Formula, Symmetry, System, Functional, Computed electronic band gap [eV], measured
Ga3AlAs3Sb, Cm, +0.8% uniaxial strain along [001], HSE06@PBE, 0.99, -
HfO₂ (hafnium oxide), P4₂/nmc, +2% [001] uniaxial strain, PBE0@PBE, 7.21, unstrained HfO2 (phase not stated): band gap 5.8 eV (approximate)